formula	symmetry	theory	result
strontium lead chloride Sr4PbCl10	#87	r2SCAN+rVV10	average volume of strontium atoms by Bader partitioning 18.6 Å3; average volume of lead atoms by Bader partitioning 23.3 Å3; average volume of chlorine atoms by Bader partitioning 31.2 Å3
barium lanthanum copper silicide BaLaCuSi3	#69	r2SCAN meta-GGA	average volume of barium atoms by Bader partitioning 25.7 Å3; average volume of lanthanum atoms by Bader partitioning 24.3 Å3; average volume of copper atoms by Bader partitioning 18.9 Å3; average volume of silicon atoms by Bader partitioning 23.4 Å3
Ca-Y-Pt compound Ca2YPt	#99	r2SCAN meta-GGA	average volume of calcium atoms by Bader partitioning 21.3 Å3; average volume of yttrium atoms by Bader partitioning 40.0 Å3; average volume of platinum atoms by Bader partitioning 39.2 Å3
SrBiCuOSe2	#11	r2SCAN meta-GGA	average volume of strontium atoms by Bader partitioning 18.2 Å3; average volume of bismuth atoms by Bader partitioning 23.1 Å3; average volume of copper atoms by Bader partitioning 14.3 Å3; average volume of oxygen atoms by Bader partitioning 15.5 Å3; average volume of selenium atoms by Bader partitioning 30.2 Å3
zinc aluminum boride ZnAlB	#156	r2SCAN meta-GGA	average volume of zinc atoms by Bader partitioning 17.4 Å3; average volume of aluminum atoms by Bader partitioning 8.6 Å3; average volume of boron atoms by Bader partitioning 11.1 Å3
L12 Co3Al	-	r2SCAN meta-GGA	average volume of cobalt atoms by Bader partitioning 13.5 Å3; average volume of aluminum atoms by Bader partitioning 5.7 Å3
rubidium zinc iodide Rb2ZnI4	#11	r2SCAN+rVV10	average volume of rubidium atoms by Bader partitioning 30.4 Å3; average volume of zinc atoms by Bader partitioning 15.2 Å3; average volume of iodine atoms by Bader partitioning 54.3 Å3
Tl2LaP2S7	#12	r2SCAN+rVV10	average volume of thallium atoms by Bader partitioning 31.1 Å3; average volume of lanthanum atoms by Bader partitioning 21.0 Å3; average volume of phosphorus atoms by Bader partitioning 9.9 Å3; average volume of sulfur atoms by Bader partitioning 28.4 Å3
SrSn2F6	C2/c	r2SCAN meta-GGA	average volume of strontium atoms by Bader partitioning 17.4 Å3; average volume of tin atoms by Bader partitioning 23.6 Å3; average volume of fluorine atoms by Bader partitioning 14.3 Å3
Sc-Au-Ga compound Sc2AuGa	#123	r2SCAN meta-GGA	average volume of scandium atoms by Bader partitioning 11.6 Å3; average volume of gold atoms by Bader partitioning 27.6 Å3; average volume of gallium atoms by Bader partitioning 25.8 Å3
Ca2Ir4SnGe3	P-4m2	r2SCAN meta-GGA	average volume of calcium atoms by Bader partitioning 13.2 Å3; average volume of iridium atoms by Bader partitioning 24.0 Å3; average volume of tin atoms by Bader partitioning 17.8 Å3; average volume of germanium atoms by Bader partitioning 15.7 Å3
Zr-Ir-Zn compound Zr4IrZn	#97	r2SCAN meta-GGA	average volume of zirconium atoms by Bader partitioning 18.7 Å3; average volume of iridium atoms by Bader partitioning 26.0 Å3; average volume of zinc atoms by Bader partitioning 18.3 Å3
Pt4Sn12Bi	Im-3	r2SCAN meta-GGA	average volume of platinum atoms by Bader partitioning 25.0 Å3; average volume of tin atoms by Bader partitioning 25.1 Å3; average volume of bismuth atoms by Bader partitioning 31.2 Å3
cesium hafnium sulfide Cs4HfS4	#121	r2SCAN+rVV10	average volume of cesium atoms by Bader partitioning 39.7 Å3; average volume of hafnium atoms by Bader partitioning 13.9 Å3; average volume of sulfur atoms by Bader partitioning 40.8 Å3
barium silver niobium oxide Ba3AgNb2O9	#12	r2SCAN meta-GGA	average volume of silver atoms by Bader partitioning 14.0 Å3; average volume of barium atoms by Bader partitioning 22.4 Å3; average volume of niobium atoms by Bader partitioning 8.9 Å3; average volume of oxygen atoms by Bader partitioning 13.2 Å3
Mg5Ag	R32	r2SCAN meta-GGA	average volume of magnesium atoms by Bader partitioning 10.1 Å3; average volume of silver atoms by Bader partitioning 46.7 Å3
La6GeSe4	#63	r2SCAN+rVV10	average volume of lanthanum atoms by Bader partitioning 26.1 Å3; average volume of germanium atoms by Bader partitioning 39.3 Å3; average volume of selenium atoms by Bader partitioning 32.4 Å3
Pt-Sn compound PtSn2	#14	r2SCAN meta-GGA	average volume of platinum atoms by Bader partitioning 24.3 Å3; average volume of tin atoms by Bader partitioning 22.7 Å3
InCrSbO6	P42nm	r2SCAN+U	average volume of indium atoms by Bader partitioning 11.1 Å3; average volume of chromium atoms by Bader partitioning 7.0 Å3; average volume of antimony atoms by Bader partitioning 9.1 Å3; average volume of oxygen atoms by Bader partitioning 12.4 Å3
Sr-Mg-Ga compound Sr5Mg4Ga	#123	r2SCAN meta-GGA	average volume of strontium atoms by Bader partitioning 24.6 Å3; average volume of magnesium atoms by Bader partitioning 46.1 Å3; average volume of gallium atoms by Bader partitioning 43.4 Å3
Cs2CaAg2(SCN)6·2H2O	#14	r2SCAN+rVV10	average volume of hydrogen atoms by Bader partitioning 1.9 Å3; average volume of sulfur atoms by Bader partitioning 28.3 Å3
Eu-Al-Sn compound EuAlSn	#194	r2SCAN meta-GGA	average volume of europium atoms by Bader partitioning 21.9 Å3; average volume of aluminum atoms by Bader partitioning 17.2 Å3; average volume of tin atoms by Bader partitioning 41.2 Å3
C10H12I8N2Te	#15	r2SCAN+rVV10	average volume of carbon atoms by Bader partitioning 11.7 Å3; average volume of hydrogen atoms by Bader partitioning 6.1 Å3; average volume of nitrogen atoms by Bader partitioning 13.8 Å3; average volume of tellurium atoms by Bader partitioning 23.3 Å3; average volume of iodine atoms by Bader partitioning 48.0 Å3
NaSrBr2Cl	#63	r2SCAN+rVV10	average volume of sodium atoms by Bader partitioning 9.2 Å3; average volume of strontium atoms by Bader partitioning 18.9 Å3; average volume of bromine atoms by Bader partitioning 38.2 Å3; average volume of chlorine atoms by Bader partitioning 33.6 Å3